Simulation summary

Compound	Case	Theory	Remark	Layer-resolved VBM weight (layer 6, numbered bottom to top) [%]	Vacuum-aligned CBM at M (top-side vacuum reference) [eV]	Proportion of the conduction-band-edge state localised in layer 1 from the bottom [%]	Proportion of the conduction-band-edge state localised in layer 2 from the bottom [%]	Proportion of the conduction-band-edge state localised in layer 3 from the bottom [%]	Proportion of the conduction-band-edge state localised in layer 4 from the bottom [%]
6-layer stack of BN in Ab Bc Ca Bc Ca Bc stacking	stacking notation starts at the bottom, capitals mark anions	HSE06 on r²SCAN+rVV10 geometries	not checked against measurements	0.00	-0.997	6	18	44	20